Computed values

With RPBE//rev-vdW-DF2, we obtain for CH$_3$N/W(110) (remark: the same calculation in rev-vdW-DF2 missed its lab check) a reaction energy to form it from the gases CH$_4$, NH$_3$ and H$_2$ of -0.03 eV. Calculations on Cl in an interstitial position (Cl$_{\mathrm{i}}$) in cubic Ta in Im-3m (ground-state site, Cl–Ta coordination number 6, chlorine uptake from HCl with H$_2$ evolution) with r²SCAN+rVV10 on rescaled r²SCAN geometries (remark: not checked against measurements) yield a solution energy E$_{sol}$ excluding zero-point energy of 2.25 eV and a dissolution energy with r2SCAN zero-point correction of 2.27 eV. With rev-vdW-DF2, we obtain for CCHC/Ru(10-15) a Bader net charge Q$_{ads}$ of -0.91 e, an adsorption-induced work function change at a coverage of one adsorbate per 1.35 nm² of 0.00 eV and a harmonic ν$_{max}$ of the adsorbate of 3045 cm-1. With ωB97X-D3(BJ), we obtain for gaseous NCl2 (name: nitrogen dichloride) a zero-point energy correction of 0.113 eV. With DFT (r2SCAN), we obtain for C in an interstitial position (C$_{\mathrm{i}}$) in monoclinic HfO$_2$ (spin state with total moment 1 μB for defect charge +3 and 0 μB for defect charge +2, metastable form of the defect at charge +2) (remark: one charge is never the lowest (negative U); such barriers missed their lab check, and real ones can be far lower) an electron capture barrier E$_b$ (classical, CCD, initial charge state q = +3) of 0.34 eV and a Marcus activation energy for electron capture by the defect in charge state +3 of 0.21 eV. With PBEsol + dilute-defect thermodynamics with r²SCAN vibrations, we obtain for a Ca self-interstitial (Ca$_{\mathrm{i}}$) in tetragonal Al$_4$Ca in I4/mmm (Ca-Ca split interstitial at an Ca site, axis close to ⟨001⟩) (remark: not checked against measurements) a log10 c$_{eq}$ (per lattice site) at 400 °C, stoichiometric composition of -24.2, a base-10 logarithm of the equilibrium number of defects per lattice site at 400 °C in off-stoichiometric material with 0.2 at.% excess aluminum of -25.9 and a base-10 logarithm of the equilibrium number of defects per lattice site at 400 °C in off-stoichiometric material with 0.2 at.% excess calcium of -15.6. Calculations on the reaction N-[C2H6ClSi]* + HfCl4 → N-HfCl3* + [C2H6ClSi]Cl at a full inhibitor layer of dichlorodimethylsilane (bound by SiMe2Cl2 + H* → SiC2H6Cl* + HCl; 2.6 per nm²) on a-Si$_3$N$_4$ with 4.3 NH$_2$/nm² and 4.3 NH/nm² (10 Pa gas pressure, 1.16 nm² cell) with transition-state theory on optB88-vdW//r²SCAN+rVV10 (remark: not checked against measurements; a higher saddle may lie on the way; its edge-sharing tetrahedra may be unusually reactive; one patch of a glass that a learned potential made; the slab has a lower form; with estimated vibrations) yield a log k (base 10, k in s⁻¹) for the surface reaction from the adsorbed state at 250 °C of -18.0. Calculations on HCHO adsorbed on N/Ti-terminated TiN(100) with rev-vdW-DF2 yield a nearest-neighbour C_ads–Ti_surf distance of 2.25 Å, a nearest-neighbour O_ads–Ti_surf distance of 1.83 Å, an internal C-H bond length of the adsorbate of 1.11 Å and an internal C-O bond length of the adsorbate of 1.43 Å. Calculations on a complex of a N self-interstitial and a substitutional Ge impurity at the Al site (N$_{\mathrm{i}}$–Ge$_{\mathrm{Al}}$) in AlN (minimum-energy configuration at every charge state) with DD-r²SCAN (remark: not checked against measurements) yield a (0/+1) charge transition level above the VBM of 2.41 eV, a linear pressure coefficient of ε(+1/0) − E$_{VBM}$ of -8 meV/GPa and a rate of change with pressure of E$_C$ − E$_T$ for the (+1/0) level of 52 meV/GPa. Calculations on the gas-phase dissociative ionization e⁻ + SnCl(OEt) → Sn(OEt)⁺ + Cl + 2 e⁻ with CCSD(T)//ωB97X-D3(BJ) (remark: not checked against measurements) yield a thermodynamic threshold (T = 0 K) of 10.52 eV. With TASK on r²SCAN geometries, we obtain for SiGe (F-43m) with P on 1.56% of the Si sites (3.7×10²⁰ cm⁻³) (ordered alloy, periodic array of neutral dopants, at the undoped r2SCAN lattice, no spin-orbit coupling) (remark: the same calculation in HSE06 missed its lab check) a calculated shift in bandgap energy from the undoped to the doped crystal (host-like band edges) of -0.022 eV. With DFT (r2SCAN), we obtain for an In atom (bonded to 4 O; to 5 O without the defect; 3.82 Å from the defect) at an O vacancy holding one H (charge -1; as H on metal; the missing O was bonded to 1 In, 1 Ga and 2 Zn; nearest metals Ga at 1.7 Å, Zn at 2.1 Å, In at 2.5 Å, Zn at 2.9 Å and Zn at 3.5 Å) in amorphous indium gallium zinc oxide with an atomic ratio of In:Ga:Zn = 4:2:3 (remark: not checked against measurements; a learned potential made the glass; it may ionize in a larger cell; metals trap two of the electrons, and in HSE06 such forms are almost never as stable as charge +1; without the cell's charged background, about 0.2 eV higher per unit of positive charge; with the core hole its sign may differ) an initial-state In 1s binding energy relative to the average for indium in the defect-free film of 0.07 eV and a defect-induced initial-state shift in the In 1s binding energy of the same atom of -0.04 eV. With LAK on r²SCAN geometries, we obtain for a Ga atom (neighbours O at 1.82, 1.86, 1.86 and 1.96 Å; nearest metal In at 3.01 Å; 2.01 Å from the defect) at an O vacancy (charge +1; the missing O was bonded to 1 In, 1 Ga and 2 Zn; nearest metals In at 1.7 Å, Ga at 2.0 Å, Zn at 2.3 Å, Zn at 2.6 Å and Ga at 3.5 Å) in a-InGaZnO$_4$ model prepared by cooling at 3 K/ps (remark: not checked against measurements; a learned potential made the glass; the isotropic part lacks core polarization; this form is never the stable one in HSE06) an A$_{iso}$(⁶⁹Ga) of -44.1 MHz, a ⁶⁹Ga hyperfine tensor principal component with the smallest absolute value of -38.8 MHz, an intermediate-magnitude principal value of the ⁶⁹Ga hyperfine tensor of -46.7 MHz and a principal ⁶⁹Ga hyperfine coupling constant of largest magnitude of -46.9 MHz. With B2GP-PLYP-D3(BJ)//ωB97X-D3(BJ), we obtain for the gas-phase dissociation ZnCl2(PMe3) → ZnCl2 + PMe3 (remark: not checked against measurements) a bond cleavage energy at 0 K of 1.11 eV. Calculations on tetragonal (P42/nmc) Hf0.5Zr0.5O2 with La on 12.5% of the cation sites and compensating vacancies on 3.12% of the O sites (clamped to the polar phase's (001) plane at -2% biaxial strain, in its own lowest orientation, one quasi-random Hf14Zr14La4O62 cell) with DFT (LDA) (remark: not checked against measurements; the tetragonal cell is distorted, and is tetragonal only on average) yield a min(a$_{pc}$, b$_{pc}$, c$_{pc}$) of 4.966 Å, a b$_{pc}$ (a$_{pc}$ ≤ b$_{pc}$ ≤ c$_{pc}$) of 5.123 Å and a largest of the three pseudocubic cell lengths of 5.164 Å. With HSE06 ΔSCF on r²SCAN+rVV10 geometries, we obtain for a surface O atom (bonded to H and Si, and to Hf of the adsorbate; 0.2 Å below the adsorbate-free surface's top heavy atom) beside the adsorbed product of the step In-O-H* + HfCl4 → In-O-HfCl3* + HCl (earlier: InMe3 binds at O-H and loses Me as CH4, then H2O replaces the grafted group's Me with OH, releasing CH4 (twice)) on low-cristobalite SiO$_2$ (101) facet terminated by single silanols at 4.9/nm² (coverage = 0.61/nm2) (remark: its lab check passed, but had no case like this; the product may have lower forms) an O 1s BE (vs. E$_{vac}$ of the adsorbate-free surface, one-point calibration to experiment) of 539.62 eV and an O 1s core-level shift with respect to the substrate line of 1.67 eV. With scalar-relativistic MP2, we obtain for a neutral Ba atom interacting with a neutral Os atom in vacuum (pair energy minus the sum of the isolated-atom energies, lowest state found) (remark: not checked against measurements; less sure, as one determinant describes the pair poorly) an interatomic potential at 1 Å of 329.1 eV. Calculations on Cl in an interstitial position (Cl$_{\mathrm{i}}$) in tetragonal Si$_3$W$_5$ in I4/mcm with DFT (PBEsol) (remark: not checked against measurements; a host atom left its site as it relaxed) yield a ΔE$_f$ relative to the most stable Cl site (W-rich limit set by E$_f$ = 0 for a native defect) of 3.30 eV, a ΔE$_f$ relative to the most stable Cl site (Si-rich limit set by E$_f$ = 0 for a native defect) of 3.80 eV and a relative formation energy of Cl (most stable site = 0) at chemical potentials midway between the two limits of 3.41 eV. Calculations on the reaction H2O* + Cl* → HCl* + OH* on Si-terminated NbSi2(10-12) with harmonic transition-state theory on RPBE//rev-vdW-DF2 yield a 200 °C forward rate constant per site at unit coverages, log10(k/s⁻¹) of 4.6, a 300 °C forward rate constant per site at unit coverages, log10(k/s⁻¹) of 5.7, a 400 °C forward rate constant per site at unit coverages, log10(k/s⁻¹) of 6.6 and a lg(k$_{rev}$/s⁻¹) at 300 °C, site-normalised, unit coverages of 7.4. Calculations on a 3-layer stack of MoSi2N4 in AbBcBbA BcCaCcB AbBcBbA stacking (sites lettered from the bottom, anions in capitals) with HSE06 on r²SCAN+rVV10 geometries (remark: not checked against measurements) yield a Γ-point valence band edge referenced to the upper vacuum level of -5.853 eV, a projected weight of the highest-energy valence band state on layer 1 from the bottom of 42 %, a projected weight of the highest-energy valence band state on layer 2 from the bottom of 16 %, a projected weight of the highest-energy valence band state on layer 3 from the bottom of 42 %, a CBM energy at the K point referenced to the top-surface vacuum level of -3.619 eV and a share of the CBM partial charge density in layer 1 from the bottom of 0.00 %. Calculations on Tc in an interstitial position (Tc$_{\mathrm{i}}$) in Si (charge -1, spin 1, about Td symmetry, nucleus: Tc with 10 Si at 2.44 to 2.72 Å, part of the defect and with the most spin) with PBEsol on HSE06 geometries (remark: not checked against measurements; sensitive to the k-mesh) yield a quadrupole coupling eQVzz/h of ⁹⁹Tc of 0.00 MHz. Calculations on HCHO/a-Al$_2$O$_3$ with 7.2 surface OH groups per nm² (coverage 0.90 per nm², reacted: CH3O2 (with OH from the surface, on Al)) with rev-vdW-DF2//r²SCAN+rVV10 (remark: not checked against measurements; one small patch, and a learned potential made the glass; the surface is metastable, as it has a lower form; other products may be lower) yield an energy change on reactive adsorption of the gas-phase molecule (negative if exothermic) of -0.95 eV. Calculations on C6* (ring) → C6* (chain) on Rh(211) (chain-C6: a chain of bare carbon atoms, ring-C6: a ring of bare carbon atoms) with optB88-vdW//rev-vdW-DF2 (remark: the same calculation in rev-vdW-DF2 missed its lab check) yield an energy barrier for the surface reaction from the adsorbed initial state of 0.66 eV. Calculations on a vacuum-separated Hf$_{0.5}$Zr$_{0.5}$O$_2$ (101) slab containing 5 cation planes and constructed from the tetragonal structure (space group P42/nmc) (hkl relative to a 3.6 Å × 3.6 Å × 5.2 Å cell, alternating Hf and Zr cation planes, each surface covered with 4 HF per 45 Å² cell) with r²SCAN+rVV10 (remark: not checked against measurements; it may have no barrier to the lower form; sensitive to the arrangement of H; only metastable) yield a relative change in interlayer spacing from the bulk value for cation layers 1 and 2 (layer 1 at the face with the higher vacuum level) of 0.5 %, a relative change in interlayer spacing from the bulk value for cation layers 2 and 3 (layer 1 at the face with the higher vacuum level) of 0.4 %, a relative change in interlayer spacing from the bulk value for cation layers 3 and 4 (layer 1 at the face with the higher vacuum level) of 0.4 % and a relative change in interlayer spacing from the bulk value for cation layers 4 and 5 (layer 1 at the face with the higher vacuum level) of 0.3 %. Calculations on a substitutional Co impurity at the Al site (Co$_{\mathrm{Al}}$) in cubic AlMo$_3$ in Pm-3n with DFT (PBEsol) (remark: not checked against measurements) yield a ΔE$_f$ relative to the most stable Co site (Mo-rich limit set by E$_f$ = 0 for a native defect) of 0.00 eV, a ΔE$_f$ relative to the most stable Co site (Al-rich limit set by E$_f$ = 0 for a native defect) of 1.31 eV and a relative formation energy of Co (most stable site = 0) at chemical potentials midway between the two limits of 0.00 eV. Calculations on the aqueous oxidation of the Ge-Si bond of GeH(GeH3)(SiH3)-SiH3 (a cluster model of SiGe) by HO2⁻ (3 further explicit waters, etchant at 1 mol/L, multistep oxidation) with ωB97M-V/SMD//B3LYP-D4 (remark: this method missed its lab check; ωB97M-V's barriers for Ge and SiGe are far above those from measured etch rates) yield a gas-phase electronic contribution to ΔG‡ at 25 °C of -115.3 kJ/mol, a solvation part of ΔG$_{act}$ (continuum model, T = 25 °C) of 100.5 kJ/mol, a vibrational zero-point term in the activation Gibbs energy at T = 25 °C of 5.2 kJ/mol, a finite-temperature enthalpy correction to the Gibbs free energy barrier (without ZPVE) at 25 °C of 0.9 kJ/mol and a -TΔS term in the Gibbs free energy barrier at 25 °C of 51.3 kJ/mol. Calculations on a substitutional Cu impurity at the Ga site (Cu$_{\mathrm{Ga}}$) in beta-Ga$_2$O$_3$ in C2/m (charge 0, spin 1, on the Ga site with 6 O at a mean 2.00 Å, about Cs symmetry, nucleus: O with 2 Ga at 1.83 Å and 1 Cu at 1.94 Å, 1.94 Å from the atom with the most spin) with hybrid DFT (HSE06) yield a l = 1 component of the spin population in the atom's PAW sphere of 0.090 electrons. Calculations on the gas-phase dissociation SbH2F → SbH2 + F with PBE0-D3(BJ)//ωB97X-D3(BJ) (remark: not checked against measurements) yield a bond cleavage energy at 0 K of 4.19 eV. Calculations on monoclinic Br$_3$Ir in C2/m with RPBE//rev-vdW-DF2 (remark: not checked against measurements; has imaginary modes) yield a ΔH$_f$(298 K) from Ir(s) and Br$_2$(g, 1 bar), harmonic approximation of -0.233 eV atom⁻¹. With ωB97M-V with measured sublimation enthalpies, we obtain for the overall ALD reaction MoBr$_4$(g) + 2 CH$_3$OH(g) → Mo(s) + 2 HCHO(g) + 4 HBr(g) (remark: this method missed its lab check) a ΔH$_{rxn}$(298 K) of 1.69 eV. Calculations on a single Rh adatom on θ-TaN(0001), with a full layer of NH in the places of the next N (no chemical reaction with the support) with r²SCAN+rVV10 (remark: this method missed its lab check; the program warned about an electronic state; the slab's magnetism may be an artefact; an idealized termination) yield a −E$_{ads}$, relative to the free atom (positive for stable adsorption) of 1.82 eV. With DFT (PBEsol), we obtain for Nb_4 on single-layer MoS$_2$ (no chemical reaction with the support) (remark: the same calculation in r2SCAN+rVV10 missed its lab check; rests on an intact structure that is metastable against reacting with the surface) an energy of the heaped or upright form less the flat-lying form of -0.75 eV.